Computed values

Task: estimate the a photodiode's simulation (drift-diffusion, with HSE06's gap and AMSET on r²SCAN's bands) result for tetragonal AgNaO (I4/mmm).
Answer: photodiode bandwidth 2.67 GHz, bandwidth-efficiency product 2.67 GHz, saturation current density 79.9 A/cm² and quantum efficiency at 248 nm 100 %

Q: What does r²SCAN, harmonic give for tetragonal Ag$_2$BaF$_4$ (I4$_1$/a)?
A: The lowest optical phonon at Γ (negative if imaginary) by r2SCAN is -8 cm⁻¹, the highest phonon at Γ without the LO shift by r2SCAN is 347 cm⁻¹, the lowest phonon among the waves that double the cell (negative if imaginary) by r2SCAN is -19 cm⁻¹, the most imaginary phonon (negative, or 0 if there is none) by r2SCAN is -19 cm⁻¹ and the top of the phonon spectrum by r2SCAN is 376 cm⁻¹.

Task: estimate the r2SCAN meta-GGA result for the (012) face of triclinic Cr$_8$O$_{21}$ (P1).
Answer: surface energy 0.24 J/m2

Q: What does HSE06 hybrid DFT give for monoclinic wolframite NbO$_4$Sc (temperature: 300)?
A: The lattice thermal conductivity along c at 300 K by the Boltzmann equation in HSE06 is 10.81 W/(m K).

Task: estimate the r2SCAN meta-GGA result for the (103) face of tetragonal LuPt$_2$Si$_2$ (I4/mmm).
Answer: work function 4.29 eV

Task: estimate the r²SCAN, of the electrons alone, at long wavelengths result for orthorhombic SiTe (Cmc2$_1$).
Answer: birefringence 0.464 and refractive index 3.267

Task: estimate the r²SCAN+rVV10 result for the (103) surface of Zr2Si (I4/mcm).
Answer: work function 3.68 eV

Task: estimate the vdW-DF3-opt2 result for tetragonal Cd$_2$SiTe$_4$ (I-4).
Answer: net magnetic moment 0.00 μB/atom